With SOGGA, we obtain for the (110) surface of SrCd2 [Imma] (6.4 Å film) a surface energy of 0.83 J/m2.
Calculations on the (10-11) surface of Cu3Ge [P63/mmc] (12.2 Å film) with GGA-PBEsol yield a surface energy of 1.43 J/m2.
Calculations on a (110)-oriented surface of orthorhombic HfBaSe3 [Cmcm, no. 63] (10.0-Å-thick slab) with optB88-vdW (remark: doubtful: it includes the strain energy of another functional's geometry) yield a surface energy of 0.47 J/m2.
With PET-OMAD-S (machine-learned potential), we obtain for a (010)-oriented surface of monoclinic InAg2Au6 [C2/m, no. 12] (8.3-Å-thick slab) a surface energy of 1.10 J/m2.
With BEEF-vdW, we obtain for a (010)-oriented surface of orthorhombic Cu5Sc6Mg [Cmmm, no. 65] (6.9-Å-thick slab) (remark: doubtful: it includes the strain energy of another functional's geometry) a surface energy of 1.27 J/m2.
With HISS, we obtain for a (110)-oriented surface of tetragonal AgCa5 [P4/mmm, no. 123] (5.3-Å-thick slab) (remark: doubtful: it includes the strain energy of another functional's geometry) a surface energy of 0.47 J/m2.
Calculations on a (100)-oriented surface of orthorhombic ordered PbS0.75Se0.25 [Pmmn, no. 59] (10.5-Å-thick slab) with optB86b-vdW (remark: doubtful: it includes the strain energy of another functional's geometry) yield a surface energy of 0.68 J/m2.
With DFT-LDA, we obtain for a (110)-oriented surface of monoclinic Nb2Mg2O7 [C2/m, no. 12] (10.4-Å-thick slab) (remark: doubtful: it includes the strain energy of another functional's geometry) a surface energy of 0.99 J/m2.
With HISS, we obtain for a (11-20)-oriented surface of hexagonal AlTi4GeN2 [P-6m2, no. 187] (7.4-Å-thick slab) (remark: doubtful: it includes the strain energy of another functional's geometry) a surface energy of 2.18 J/m2.
With HSEsol, we obtain for a (010)-oriented surface of Rh2O3(II)-type gallium oxide (5.0-Å-thick slab) (remark: doubtful: it includes the strain energy of another functional's geometry) a surface energy of 1.63 J/m2.
With r²SCAN, we obtain for the (11-20) surface of KTlCl2 [R3m] (6.5 Å film) a surface energy of 0.20 J/m2.
With MS0, we obtain for a (100)-oriented surface of tetragonal Rh2LaB2N [I4/mmm, no. 139] (5.8-Å-thick slab) (remark: doubtful: it includes the strain energy of another functional's geometry) a surface energy of 2.03 J/m2.